1. gaseous Mo(C4H6)(CO)3⁻, doublet, anion of: (butadiene)tricarbonylmolybdenum: ωB97X-D3(BJ) Mo partial atomic charge (Hirshfeld) 0.28 e, Hirshfeld charge on the butadiene ligand -0.49 e, minimum Hirshfeld fragment charge of one carbonyl ligand -0.28 e, most positive stockholder (Hirshfeld) charge on a single carbon monoxide ligand -0.26 e, Hirshfeld spin density on Mo 0.31, Hirshfeld spin population on the butadiene ligand 0.29
2. AlMe3 adsorbed on fluorinated rutile TiO2(110), with 5.2 terminal F and 5.2 bridging F per nm², molecularly adsorbed at 0.87 per nm²: r2SCAN+rVV10 (remark: the gap nearly closes, so it's sensitive to the cell and method; the surface is metastable, as it has a lower form; at best metastable, as a reacted form is lower in r2SCAN+rVV10) E_def,surf 0.03 eV, adsorbate preparation energy 0.03 eV, interaction energy of the deformed adsorbate and surface -0.46 eV, change in nonlocal dispersion energy on adsorption -0.30 eV
3. TiSi2 (Fddd), Zn on Ti's site, rich limits set by the pure elements or spontaneous vacancies, ignoring other compounds: r2SCAN (remark: not checked against measurements) dissolution energy of Zn from bulk Zn (Ti-rich) 3.73 eV, dissolution energy of Zn from bulk Zn (Si-rich) 2.14 eV
4. Ta_3 cluster adsorbed on Ti(0001), lowest-lying isomer found, unreacted with the support: r2SCAN+rVV10 (remark: this method missed its lab check; the slab's magnetism may be an artefact) E_b = [n E_adatom/slab − E_cluster/slab − (n − 1) E_slab]/n 1.05 eV, adatom detachment energy (one atom, final state an isolated adatom) 2.29 eV, E_f/atom, referenced to the bulk metal 1.31 eV, binding energy per atom relative to free atoms (positive = bound) 7.00 eV
5. OH-terminated amorphous Ta2O5 (4.7 OH nm⁻²), full inhibitor layer of acetylacetone (enol) (bound by Hacac + OH* → C5H7O2* + H2O), 1.27 nm² surface unit cell, packing density 3.1 molecules/nm²: rev-vdW-DF2//r2SCAN+rVV10 (remark: r2SCAN+rVV10 missed its lab check on layers' densities and losses; one patch of a glass that a learned potential made; the slab has a lower form) average reaction energy per molecule -0.30 eV, ΔE for re-adding the most weakly bound molecule to the layer 0.11 eV
6. hydrogenated amorphous silicon carbonitride (a-SiCN:H, 39 at.% H, Si36N22C28H54 cell), reaction Si-C + CH3OH → Si-OCH3 + H-C of one molecule with one Si-C bond, lowest located in a site search for this bond type: r2SCAN+rVV10 (remark: barely checked against measurements; the glass is a bond-switching model; probably about 0.2 eV too low, to judge by coupled cluster on molecules) transition-state energy relative to the gas-phase molecule and pristine glass 0.34 eV
7. H interstitial near the m-HfO2(001)/a-SiO2 interface, inside the monoclinic HfO2 layer, 4.7 Å away from interface 1, 1-fold coordinated by O at charge +1 and 3-fold by Hf at charge -1: HSE06 (remark: one site in one model; a metastable level; the H stays a proton, with its electrons on the stack's own atoms; this method missed its lab check) trap level E_t(+1/0) above E_V of monoclinic HfO2 5.33 eV, energy of the monoclinic HfO2 CBM above the (+1/0) defect transition level 0.35 eV, Fermi level above the amorphous SiO2 VBM at which charge states +1 and 0 have equal formation energy 5.89 eV, thermodynamic transition level (+1/0), energy below the conduction band minimum of amorphous SiO2 1.58 eV, trap level E_t(0/-1) above E_V of monoclinic HfO2 2.74 eV, energy of the monoclinic HfO2 CBM above the (0/-1) defect transition level 2.94 eV
8. Si-Si scission by F⁻(aq) (Si model cluster: SiHF2-SiH3), 3 additional explicit water molecules, 1 M etchant, associative mechanism: r2SCAN-D4/SMD//B3LYP-D4 (remark: this method missed its lab check; the change with temperature is unreliable) log10 of the Eyring rate constant per bond (s⁻¹) at 80 °C and 1 M etchant 3.6
9. product complex of the gas-phase silylation RuCp2 + SiH4 → Ru(SiH3)Cp + CpH, singlet spin state: r2SCAN-D4//ωB97X-D3(BJ) (remark: not checked against measurements) relative enthalpy at 298 K (vs. separated reactants) 35.0 kJ/mol
10. wurtzite GaN doped with 50% Y on the cation sites, zero external stress, random alloy modelled by one Ga24Y24N48 SQS: PBEsol (remark: not checked against measurements) lattice constant a 3.563 Å, c-axis lattice parameter 5.186 Å
11. amorphous mixed oxide of indium, gallium and zinc in the atomic proportions 3:2:1, In atom (neighbours O at 2.04, 2.08, 2.11 and 2.13 Å; nearest metal Ga at 3.24 Å; 5.83 Å from the defect) at an O vacancy (charge +1; the missing O was bonded to 1 In, 1 Ga and 1 Zn; nearest metals In at 2.2 Å, Ga at 2.5 Å, Zn at 2.6 Å, Zn at 2.7 Å and In at 3.4 Å): LAK on r2SCAN geometries (remark: a learned potential made the glass; it may ionize in a larger cell; this form is never the stable one in HSE06) integrated s spin density within the atom's PAW sphere 0.006 electrons, n_p↑ − n_p↓ within the atomic PAW sphere 0.001 electrons, net spin of d character in the atom's projector augmented-wave sphere 0.000 electrons
12. H-covered Ru(0001) (θ = 1 ML, fcc sites), F atom (in HF, which has no bond to the surface; bonded to H) of reacted atomic F (turned into HF (with H from the slab, with no bond to the surface)), 0.99 nm⁻² coverage: r2SCAN ΔSCF on r2SCAN+rVV10 geometries (remark: its lab check passed, but had no case like this; other products may be lower; a charge-transfer final state, so the main line may lie higher) F 1s binding energy (referenced to the Fermi level, calibrated to one measured line) 684.92 eV
13. Cu-doped Al(111) (one substitutional Cu in the topmost layer): rev-vdW-DF2 height of the copper atom over the uppermost atoms of the pristine surface -0.31 Å, Cu displacement from the ideal lattice site 0.31 Å, distance between Cu and the closest Al atom 2.61 Å, Bader charge of the copper atom -0.84 e, maximum relaxation distance of any host atom 0.08 Å
14. gaseous GeMeF3, name: trifluoro(methyl)germane: ωB97M-V//ωB97X-D3(BJ) proportion of C 2p character in the vertically ionised molecular orbital 44 %, proportion of F 2p character in the vertically ionised molecular orbital 41 %, proportion of H 1s character in the vertically ionised molecular orbital 4 %, √⟨r²⟩ of the orbital emptied upon vertical ionization 1.8 Å
15. aqueous species CrO3Cl⁻, singlet with a tetrahedral ligand arrangement: B3LYP-D4/C-PCM with no outer waters chromium–chlorine bond length 2.203 Å, Cr–O(oxo) bond distance 1.596 Å
16. HfAl (Cmcm, #63), vacancy on the Hf sublattice (V_Hf): r2SCAN + dilute-defect thermodynamics with r2SCAN vibrations (remark: this method missed its lab check on diffusion in compounds) log10 of the equilibrium defect site fraction (per lattice site) at 400 °C, on-stoichiometry -21.6, log10 of the equilibrium defect concentration per lattice site at 400 °C with 0.2 at.% excess Al -18.1, log10 of the equilibrium defect concentration per lattice site at 400 °C with 0.2 at.% excess Hf -25.0
17. layer of C(ads) on (Mo,N)-terminated β-Mo2N(001), lateral cell area: 1.08 nm²: rev-vdW-DF2 (remark: the surface itself rearranges; may be far too high, as forms that rebuild the surface were set aside) WF at 8.3 per nm² 5.12 eV, layer-averaged Bader charge of the adsorbates at a surface density of 8.3 nm⁻² -0.93 e, WF at 9.3 per nm² 5.37 eV, layer-averaged Bader charge of the adsorbates at a surface density of 9.3 nm⁻² -0.83 e, WF at 11.1 per nm² 5.53 eV, layer-averaged Bader charge of the adsorbates at a surface density of 11.1 nm⁻² -0.66 e
18. 4H-SiC (P63mc, #186), As-O pair (As_Si–O_C), lowest-energy configuration for each charge state: HSE06 (remark: the pair may not be bound; not checked against measurements) formation energy change ΔE_form at the VBM for defect charge +3 and a -1.5% hydrostatic change in cell volume 39 meV, formation energy change ΔE_form at the VBM for defect charge +3 and a +1.5% hydrostatic change in cell volume -38 meV, ΔE_form (-2% biaxial strain, (001) plane, q = +3, E_F at VBM) 252 meV
19. alpha-As2Se3, Cl interstitial defect (Cl_i): DD-RSH-CAM (remark: a lower state may be missing; this method missed its lab check) most positive thermodynamically stable charge state 1 e, lowest stable charge state q -1 e
20. reaction Si(CH3)3(N(C(CH3)(NCH3))(CH3))* → Me-amd* + Si(CH3)3* on Ir(111), Me-amd: N,N'-dimethylacetamidinate: optB88-vdW//rev-vdW-DF2 (remark: not checked against measurements) reaction energy for separately adsorbed reactants and products -1.07 eV
21. the reaction CH2CH* → CH2* + CH* on Cu(111): harmonic transition-state theory on optB88-vdW//rev-vdW-DF2 (remark: the same calculation in rev-vdW-DF2 missed its lab check on barriers) base-10 logarithm of the forward reaction rate constant in s⁻¹ at 200 °C -4.5, base-10 logarithm of the forward reaction rate constant in s⁻¹ at 300 °C -1.5, base-10 logarithm of the forward reaction rate constant in s⁻¹ at 400 °C 0.6, 300 °C reverse rate constant per site at unit coverages, log10(k/s⁻¹) 10.6
22. GaN(0001) with 75% OH and 25% H2O on the top-layer Ga sites, surface O atom (bonded to 2 H and Ga; donating 2 H bonds to O; level with the surface's top heavy atom; one of 3 alike): r2SCAN ΔSCF on r2SCAN+rVV10 geometries (remark: its lab check passed, but had no case like this; the slab has an unscreened polarization field; the surface is metastable, as it has a lower form) O 1s BE (vs. E_vac, one-point calibration to experiment) 538.25 eV
23. isolated neutral Mn–Au atom pair, most stable electronic state found within the spin-unrestricted approach: scalar-relativistic r2SCAN ⟨S²⟩ at 2.2 Å 12.02
24. wz-AlN:Ca,Zr with 16.7% Ca and 16.7% Zr as percentages of all cation sites, zero pressure, one Al32Ca8Zr8N48 SQS, single-domain state: HSE06 (remark: not checked against measurements) piezoelectric coefficient e33 1.62 C m⁻², piezoelectric coefficient e31 -0.81 C m⁻², piezoelectric coefficient e15 -0.31 C m⁻², e31,f -1.66 C m⁻²